Calculated properties

Formula; Symmetry; Case; Theory; Remark; Result
ordered Mg0.5Zn0.5Cl2; C2/m, #12; -; DFT (LDA); without LO-TO splitting; maximum zone-center phonon frequency (no LO-TO splitting) 350 1/cm
GaSe; -; sheet; DFT (LDA); -; IP 5.8 eV
GaAl4AsSb4; P1; -; DFT-PBE; doubtful: it relaxed to a cell whose proportions differ from the given one's by over 8%; static dielectric constant ε0 15
Bi3SbSTe5; P1, #1; neutral V_Te (site 5 of 5), 30-atom cell, μi = μi(pure element); vdW-DF-cx; doubtful: it includes the strain energy of another functional's geometry; energy of formation 1.4 eV